First-principles data

rev-vdW-DF2 gives CCO adsorbed on the Mo(110) surface a q_Bader(ads) of -1.46 e, an adsorption-induced work function shift Δφ for a surface area of 1.12 nm² per adsorbate of 0.28 eV and a highest-frequency harmonic mode of the adsorbate of 1521 cm-1. rev-vdW-DF2 predicts that Ru(CO)3 adsorbed on the Ru(10-15) surface has a q_Bader(ads) of -0.73 e, an adsorption-induced work function shift Δφ for a surface area of 1.35 nm² per adsorbate of 0.47 eV and a highest-frequency harmonic mode of the adsorbate of 1968 cm-1. r2SCAN+rVV10 gives Ti(OMe)4 adsorbed on α-cristobalite SiO2(101) with 2.4 OSiMe3 and 2.4 OH per nm² (coverage 0.61 per nm², intact) (remark: one of several forms of this termination) a total Bader charge summed over the adsorbate atoms, net of nuclear charge of 0.02 e and an adsorption-induced vacuum level shift of -0.43 eV. rev-vdW-DF2 gives Ir(MeCp)(cod) adsorbed on Ir(111) precovered with 0.6 (MeCp) per nm² (1.61 nm² cell, cod: 1,5-cyclooctadiene) a q_Bader(ads) of 0.13 e, an adsorption-induced work function change of -0.60 eV and a highest-frequency harmonic mode of the adsorbate of 3149 cm-1.